{"formula": "second transition state in the aqueous cleavage of the Ge-Cl bond of Ge(OH)3-Cl by HF2⁻", "case": "3 further explicit waters, etchant at 1 mol/L, associative path; at this point: Ge-Cl breaks", "xc": "ωB97M-V/SMD//B3LYP-D4", "Wiberg bond index of the Ge–Cl bond to the leaving group": 0.19, "IAO partial charge of the central Ge [e]": 1.77, "q_IAO(leaving Cl) [e]": -0.74}
{"formula": "Al(CH3CH(CH2)CH3)2I* → Al(CH3CH(CH2)CH3)2* + I* on the Al-terminated Al3Ti(110) surface", "xc": "r2SCAN+rVV10//rev-vdW-DF2", "remark": "the same calculation in rev-vdW-DF2 missed its lab check; no saddle, as the path falls straight to the products; further bonds break past the saddle; the top lies below the separated reactants or products", "ΔE_max of the proposed path vs. adsorbed reactant [eV]": -0.07, "top of the proposed energy profile, with the gas-phase reactant as the zero of energy [eV]": -1.66}
{"formula": "SiH3(NMe2) adsorbed on dried amorphous SiO2, with strained, exposed Si and 1.4 free OH per nm²", "case": "coverage 0.69 per nm², reacted: split into SiC2H8N (on O) and H (on Si), 1 Si-H bond opened", "xc": "r2SCAN+rVV10", "remark": "this method missed its lab check; one small patch, and a learned potential made the glass; the surface is metastable, as it has a lower form; other products may be lower", "adsorption energy with surface reaction, referenced to the gas-phase molecule (exothermic negative) [eV]": -3.32}
{"formula": "HfO2", "sg": "Pca21", "case": "K on Hf's site", "xc": "r2SCAN", "remark": "this charge state isn't settled", "shortest K–O bond length, q = -3 [Å]": 2.29, "off-center distance of the K dopant, charge state -3 [Å]": 0.10}
{"formula": "InGaZnO4 in the amorphous phase", "case": "In atom (bonded to 5 O; to 6 O without the defect; 2.37 Å from the defect) at an O vacancy (charge 0; the missing O was bonded to 1 In, 2 Ga and 1 Zn; nearest metals Ga at 1.5 Å, Ga at 1.7 Å, Zn at 2.2 Å, In at 2.4 Å and Ga at 3.5 Å)", "xc": "r2SCAN", "remark": "not checked against measurements; a learned potential made the glass; with the core hole its sign may differ", "ΔEB(In 1s, initial state) with respect to the pristine-film In average [eV]": 0.37, "initial-state In 1s core-level shift (CLS) from the same atom's binding energy in the pristine structure [eV]": 0.35}
{"formula": "phosphosilicate glass with one P to eight Si (modelled as Si32P4O74)", "case": "reaction Si-O + H2O → Si-OH + H-O of one molecule with one Si-O bond, at one 1.62 Å bond picked for a low transition state, with the attacked Si bonded to 4 O, and the leaving O to 2 Si at an angle of 132° to the bond", "xc": "r2SCAN on r2SCAN+rVV10 geometries", "remark": "not checked against measurements; the glass is a bond-switching model", "pre-reaction complex (PRC) formation energy from the free gas molecule and the empty glass host [eV]": -0.43}
{"formula": "gaseous SH(NEtMe)", "case": "name: (ethylmethylamido)hydridosulfur", "xc": "ωB97M-V without VV10//ωB97X-D3(BJ)", "total dipole moment [D]": 1.69}
{"formula": "cubic GaAs", "case": "K-for-Ga substitution, q = -2, with off-site relaxation of the potassium atom", "xc": "HSE06", "remark": "from a small supercell, whose images affect the defect strongly; rough, as an atom is too loosely held to be harmonic", "K–As bond-stretching force constant (closest As atom among the neighbours of K and of its original site) [eV/Å²]": 4.4, "longitudinal spring constant between potassium and its 2nd through 4th nearest arsenic atoms among the neighbors of its relaxed and initial positions [eV/Å²]": 3.7}
{"formula": "SiGe (F-43m) with In on 6.25% of the Si sites (1.5×10²¹ cm⁻³)", "case": "ordered alloy, periodic array of neutral dopants, at the undoped r2SCAN lattice, no spin-orbit coupling", "xc": "r2SCAN", "remark": "not checked against measurements", "retained spectral weight (unfolded band, Fermi surface) [%]": 67, "In contribution to the band at the Fermi level [%]": 9.8, "contribution of the replaced host atom to the band at the Fermi surface before doping [%]": 2.5}
{"formula": "cubic BP", "case": "Ru-for-B substitution, charge +1, defect conc. 1E20 cm-3, w/o free-carrier scattering", "xc": "r2SCAN + T-matrix and Boltzmann transport", "remark": "this method missed its lab check on dopants that give free carriers", "defect contribution to the mean phonon scattering rate at 1.5 THz [ns⁻¹]": 0.40, "defect contribution to the mean phonon scattering rate at 2 THz [ns⁻¹]": 1.6, "defect contribution to the mean phonon scattering rate at 3 THz [ns⁻¹]": 24, "defect contribution to the mean phonon scattering rate at 4 THz [ns⁻¹]": 630, "defect contribution to the mean phonon scattering rate at 6 THz [ns⁻¹]": 63, "defect contribution to the mean phonon scattering rate at 8 THz [ns⁻¹]": 110}
{"formula": "GaN (space group P63mc) doped with 2.7×10²¹ cm⁻³ Ge (6.25% of the Ga sublattice)", "case": "without spin-orbit coupling, periodic arrangement of neutral dopant atoms, undoped bulk r2SCAN cell dimensions", "xc": "TASK on r2SCAN geometries", "remark": "the same calculation in HSE06 missed its lab check", "calculated electron-induced band gap change in the pristine host (jellium model, equal carrier density) [eV]": -0.101, "increase in the optical gap ΔEg,opt (undoped host, equal electron density in jellium) [eV]": 2.148, "m*e,opt of the undoped host at matched carrier density with jellium compensation [m₀]": 0.601, "intraband plasma frequency of the pure host at equal electron doping with a homogeneous neutralizing background [eV]": 2.51}
{"formula": "amorphous In-Zn oxide (In:Zn = 5:1)", "case": "O atom (bonded to 4 In; 3.22 Å from the defect) at interstitial H (charge -1; as H on metal; nearest metals In at 1.8 Å, In at 2.6 Å, In at 2.7 Å, In at 3.0 Å and In at 3.1 Å)", "xc": "r2SCAN", "remark": "not checked against measurements; a learned potential made the glass; usually not the lowest form at this charge; without the cell's charged background, about 0.2 eV higher per unit of positive charge; with the core hole its sign may differ", "ΔEB(O 1s, initial state) with respect to the pristine-film O average [eV]": 0.61, "initial-state O 1s core-level shift (CLS) from the same atom's binding energy in the pristine structure [eV]": -0.04}
{"formula": "reaction Sc(CH3NC(CH3)NCH2)(Me-amd)* → Sc(Me-amd)* + CH3NC(CH3)NCH2* on Sc/Si-terminated ScSi(010) (axes c < a < b)", "case": "Me-amd: N,N'-dimethylacetamidinate", "xc": "harmonic transition-state theory on optB88-vdW//rev-vdW-DF2", "remark": "the same calculation in rev-vdW-DF2 missed its lab check on barriers; the program warned about an electronic state", "log10 kf(200 °C) in s⁻¹": -9.4, "log10 kf(300 °C) in s⁻¹": -5.6, "log10 kf(400 °C) in s⁻¹": -2.9, "log10 of the reverse reaction rate per site in s⁻¹ at unit coverages and 300 °C": 8.9}
{"formula": "gaseous WCp2H2", "xc": "ωB97M-V//PBE0-D3(BJ)", "ground-state spin multiplicity": 1}
{"formula": "GaAl7N8", "sg": "Cm", "case": "H-for-N substitution, ordered alloy, 4b site with 3 Al and 1 Ga nearest neighbors at an average distance of 1.90 Å", "xc": "HSE06", "remark": "a charge may not be stable; the host's gap may be too narrow", "trap level Et − Ev (−/2−) [eV]": 5.04, "trap depth Ec − Et (−/2−) [eV]": 0.19}
{"formula": "the reaction CHC* → CH* + C* on Si-terminated NbSi2(10-12)", "xc": "harmonic transition-state theory on optB88-vdW//rev-vdW-DF2", "remark": "the same calculation in rev-vdW-DF2 missed its lab check on barriers", "log10 kf(200 °C) in s⁻¹": 1.3, "log10 kf(300 °C) in s⁻¹": 3.4, "log10 kf(400 °C) in s⁻¹": 4.9, "log10 of the reverse reaction rate per site in s⁻¹ at unit coverages and 300 °C": 5.8}
{"formula": "amorphous layers of HfO2 and SiO2 between TiN(001) contacts with 1.7 × 10¹⁴ cm⁻² of additional oxygen", "case": "O atom (bonded to 1 Ti at 2.06 Å, 2 Hf at 2.14 to 2.21 Å and 1 La at 2.48 Å; bonded to the added La; 2.1 Å into the amorphous HfO2 from the electrode's outer plane) at La on Hf's site (2.9 Å into the amorphous HfO2 from the electrode's outer plane) in a stack", "xc": "PBEsol ΔSCF on r2SCAN geometries", "remark": "atoms' shifts narrowly missed their lab check; one small model of the interface; includes a wider rearrangement of the stack", "change in the same atom's O 1s binding energy on introducing the defect [eV]": -0.41, "initial-state component of the O 1s CLS vs. the same atom in the defect-free cell [eV]": -0.31, "core-hole screening contribution to the O 1s shift with respect to the same atom in the absence of the defect [eV]": -0.10}
{"formula": "the gas-phase reaction Zr(CH2tBu)(NMe2)3 → Zr(NMe2)3 + CH2tBu", "xc": "a collision-limit estimate on r2SCAN-D4//PBE0-D3(BJ)", "remark": "not checked against measurements", "log10 of the upper limit to the high-pressure-limit rate constant (s⁻¹) at 200 °C": -9.2, "log10 of the upper limit to the high-pressure-limit rate constant (s⁻¹) at 300 °C": -4.0, "log10 of the upper limit to the high-pressure-limit rate constant (s⁻¹) at 400 °C": -0.4}
{"formula": "a-InGaZnO (In:Ga:Zn = 1:4:1) with one O atom replaced by F", "case": "site: O, original bonds: O–Ga 1.83 Å, O–Ga 1.92 Å, O–Ga 2.15 Å", "xc": "HSE06", "remark": "a learned potential made the glass; not checked against measurements; one site in one model", "ΔE for filling V_O with ½F2 (q = 0 → +1, EF = E_CBM, negative if favorable) [eV]": -4.03, "ΔE for filling V_O with ½F2 (q = +2 → +1, EF = E_CBM, negative if favorable) [eV]": -4.34}
{"formula": "gas-phase dissociation AlMeF2 → AlMeF + F", "xc": "CCSD(T)//ωB97X-D3(BJ)", "remark": "not checked against measurements", "bond strength (BDE, 0 K) [eV]": 6.86}
{"formula": "atomic iodine adsorbed as a layer on Si-terminated Mo3Si(110)", "case": "lateral cell area: 1.35 nm²", "xc": "RPBE//rev-vdW-DF2", "remark": "not checked against measurements", "average formation energy per adsorbed species at 7.4 per square nanometre, relative to I2 in the gas phase [eV]": -0.70}
{"formula": "SiC", "sg": "P63mc", "case": "Ga on Si's site at the Si core of the basal 90° Shockley partial, 4H polytype, Burgers vector 1/3⟨1-100⟩, line along ⟨11-20⟩, glide plane (0001), core structure: glide set, with the double-period reconstruction, one defect per 12.3 Å of line", "xc": "r2SCAN", "remark": "not checked against measurements", "(+1/-1) transition level above the bulk valence band maximum for the defect at the dislocation core [eV]": 0.97, "Fermi level above the bulk VBM at which the defect in the bulk changes between charge states 0 and -1 [eV]": 0.13}
{"formula": "zincblende AlSb", "case": "Si-for-Sb substitution, charge -1, defect conc. 1E20 cm-3, w/o free-carrier scattering", "xc": "r2SCAN + T-matrix and Boltzmann transport", "remark": "this method missed its lab check on dopants that give free carriers; the defect's scattering is probably a little low", "κ_lat(200 K) [W/m·K]": 45.1, "κ_lat(400 K) [W/m·K]": 25.1, "κ_lat(600 K) [W/m·K]": 17.3}
{"formula": "Li2MgIn", "sg": "Fm-3m", "xc": "RPBE", "remark": "not checked against measurements", "electron-phonon coupling constant λ": 0.415, "transport EPC constant λtr": 0.388, "logarithmic average phonon frequency ω_log [meV]": 13.4}